Simulation summary

BaAl2O4 in Ama2 was studied in DFT-r2SCAN, where its position of the strongest Raman peak equals 412 cm⁻¹, its percentage of the total Raman spectral area in the strongest line equals 21, its differential Raman cross section per unit volume of the strongest line equals 18 ×10⁻⁹ per cm per sr, its Raman scattering efficiency integrated over the whole spectrum equals 84 ×10⁻⁹ per cm per sr and its mean ε∞ equals 2.87. Within DFT-r2SCAN, La6Al2SiS14 in P3 is found to have a position of the strongest Raman peak of 396 cm⁻¹, a percentage of the total Raman spectral area in the strongest line of 10, a differential Raman cross section per unit volume of the strongest line of 150 ×10⁻⁹ per cm per sr, a Raman scattering efficiency integrated over the whole spectrum of 1500 ×10⁻⁹ per cm per sr and a mean ε∞ of 6.17.